{"formula": "ScTaPt₂Sn₂", "sg": "I-42d", "xc": "HSE06 with spin-orbit coupling", "ΔSO (HSE06+SOC) [eV]": 0.412, "HSE06 spin splitting at the valence band maximum [meV]": 74, "VBM Rashba splitting coefficient calculated with HSE06 [eV Å]": 0.05, "proportion of spin along one axis at the top of the valence band (HSE06 functional) [%]": 53, "overall single-axis fraction of the VBM spin texture (HSE06) [%]": 53, "HSE06 VBM valley splitting [meV]": 0.000}